Calculated properties

* SiGa [I-4m2]: revTPSS near-Fermi-level density of states (DOS, window half-width ≈ 0.2 eV) 0.428 states/eV per atom